Calculated properties

According to HSE06, Zr on La's site next to interstitial O in hexagonal La2O3 (P-3m1) (charge 0, spin 1/2, about Cs symmetry, nucleus: La with 7 O at 2.33 to 2.91 Å, 5.29 Å from the atom with the most spin) (remark: this charge is never the stable one; the isotropic part lacks core polarization) has an isotropic HFCC for lanthanum-139 of -5.72 MHz and a lanthanum-139 axial hyperfine parameter b (with A∥ = a + 2b) of 0.43 MHz.